Computed values

| compound | space group | system | functional | remark | result |
|---|---|---|---|---|---|
| interstitial Ga in amorphous TiB2 | - | initially placed in the largest voids and relaxed, averaged over sites | PBEsol on r2SCAN geometries | the same calculation in r2SCAN missed its lab check; a learned potential made the glass; other atoms move most in some hops; the glass settled further at some sites; an estimate, as the glass settled further at some sites; single hops understate the barrier to diffusion | dissolution energy at the saddle point of the lowest-barrier hop, relative to bulk Ga 2.12 eV |
| the third transition state in the aqueous cleavage of the Si-O bond of Si(OH)F2-OSiH3 (a cluster model of SiO2) by HF | - | 1 further explicit water, etchant at 1 mol/L, associative path; at this point: 2 H transfers | B3LYP-D4/C-PCM | - | Si(central)–O(leaving) bond length 1.730 Å; imaginary frequency magnitude 122 cm-1 |
| (111) surface of silicon with every outermost atom terminated by a single hydrogen atom | - | etch step (*Si)SiI3 + HI(g) → *SiH + SiI4(g) (HI breaking the last Si-Si back bond), cell area 1.15 nm² | r2SCAN+rVV10 | its k-points omit Γ, so the gap may be too wide | energy of the highest occupied state of the initial slab, referenced to vacuum -5.29 eV; lowest unoccupied level of the slab relative to the vacuum level before reaction -3.86 eV; highest occupied eigenvalue of the reacted slab, referenced to the vacuum level, with no gas-phase products present -5.05 eV; E_LUMO of the reacted slab (E_vac = 0, any gas product removed) -3.62 eV |
| reaction Ti(C6H6)2(g) + (CH3)2NNH2(g) → TiN(s) + 2 C6H6(g) + HN(CH3)2(g) + 1/2 H2(g) | - | - | rev-vdW-DF2 | this method missed its lab check, putting depositions too far uphill | ΔEel for the reaction -4.36 eV; Gibbs free energy of reaction at 200 °C and 1 bar partial pressure of each gas -5.41 eV; Gibbs free energy of reaction at 300 °C and 1 bar partial pressure of each gas -5.60 eV; Gibbs free energy of reaction at 400 °C and 1 bar partial pressure of each gas -5.79 eV |
| a free-standing (101) film of 6 cation layers cut from anatase (I41/amd) TiO2 | - | 2×1 cell, bare, doped with 2 Ga for Ti and 1 O vacancy per 39 Å² cell, dopants in the outermost cation layer | one-shot HSE06 on r2SCAN+rVV10 orbitals and geometries | the same calculation in r2SCAN+rVV10 missed its lab check | Ga segregation energy relative to the film center, negative when favorable -0.238 eV per Ga |
| a shorted capacitor of polar (Pca21) ZrO2 (001) between W(110) electrodes | - | 8 cation planes thick, bcc W strained to fit the film, abrupt single-domain model, polarization counted from cubic fluorite, with 1/2 O added and 1/2 H added for each outermost cation at its top interface | TASK on r2SCAN+rVV10 geometries | not checked against measurements; such voltages were far off in lab checks, mostly with the wrong sign | built-in voltage Vbi (top minus bottom electron barrier, D = 0) -0.34 V |
| low-density a-InGaZnO4 (ρ = 4.75 g/cm³) | - | O atom (neighbours Ga at 1.83 Å (which has 4 O), Zn at 2.00 Å (4 O), In at 2.06 Å (5 O)), quenched, defect-free, sample ID 7, 1 eV broadening applied, energy calibrant: measured ZnO peak | r2SCAN with a full core hole | not checked against measurements; a learned potential made the glass | O K-edge σ_abs at peak 1 of 4 1.20 Mb; σ_abs at O K-edge peak 2 of 4 0.74 Mb; O K-edge XAS peak height (absolute cross section, 3rd of 4 peaks) 0.39 Mb; σ_abs at the 4th of 4 O K-edge maxima 0.45 Mb |
| HfO2 | Pca21 | F on O's site next to La on Hf's site, in its lowest form at each charge | HSE06 | not checked against measurements | relaxation volume of the defect with charge 0 13.8 Å^3; biaxial strain coefficient of the formation energy, (001) plane, tensile strain positive, charge state q = 0 -259 meV/%; formation energy change per unit tensile strain under [100] uniaxial stress, defect charge 0 -82 meV/% |
| Al(CH3CH(CH2)CH3)3 adsorbed on Al/Sc-terminated Al3Sc(111) precovered with 5.4 I per nm² | - | supercell area of 2.03 nm² | RPBE//rev-vdW-DF2 | the same calculation in rev-vdW-DF2 missed its lab check on clean surfaces | Ead (negative = bound) 0.70 eV |
| cuprous oxide | Pn-3m | K_i diffusion, path: the lowest for long-range travel, charge +1 | r²SCAN | not checked against measurements | E_mig 0.31 eV |
| RuCl4* → RuCl3* + Cl* reaction on Ru-precovered (16.5 Ru/nm²) RuSi(110) of CsCl type with Ru/Si termination | - | supercell area of 0.97 nm² | harmonic transition-state theory on rev-vdW-DF2 | this method missed its lab check on clean surfaces' barriers; the program warned about an electronic state; an adsorbed state may be short-lived; it may split as it lands; may be too fast, as any rise to the separated fragments isn't counted | log10 of the forward rate constant in s⁻¹ at 200 °C 12.0; log10 of the forward rate constant in s⁻¹ at 300 °C 12.2; log10 of the forward rate constant in s⁻¹ at 400 °C 12.3 |
| clean MgO(100) | - | top Mg atom (originally bonded to 5 O) carrying 2 Cl and 1 DME (the surface has 2 H on its O atoms; DME = 1,2-dimethoxyethane), 1.41 nm² supercell | r2SCAN+rVV10 | a state may be metastable | Mg Bader charge 1.75 e; sum of the Bader charges of the ligands -1.77 e; outward displacement of the Mg atom 1.17 Å; shortest magnesium–surface bond length 1.99 Å; remaining back-bond count of the Mg atom to the surface 2 |